First-principles data

harmonic transition-state theory on r2SCAN+rVV10//rev-vdW-DF2 predicts that SiH₃Cl(ads) → SiH₃(ads) + Cl(ads) on Si-terminated RhSi(011), MnP structure with axes b < a < c, at an F precoverage of 10.1 nm⁻² (supercell area of 1.58 nm²) (remark: the same calculation in rev-vdW-DF2 missed its lab check on clean surfaces' barriers; the layer has a lower arrangement that the search missed; the barrier may be too high, as the path starts above the reactants' lowest state; the surface itself rearranges; counts from the reactant's rearranged layer; the top may be too high, as its layer is in a higher form than the reactant's; may include a further rebuilding of the surface; a lower path, on which other bonds change too, may exist; DFT didn't follow the whole path) has a log10 of the reactive sticking coefficient at 300 °C, neglecting site blocking by the layer of -28.1.

r2SCAN+rVV10 on rev-vdW-DF2 geometries gives an ordered monolayer of the alcohol C8H18O (R-OH → RO* + ½ H2, R = octyl) on bare Pt(111) (4.28 molecules per nm², 2 per cell) (remark: this kind of calculation missed its lab check; such changes were mostly too negative) a work function difference (coated minus uncoated) of -1.33 eV.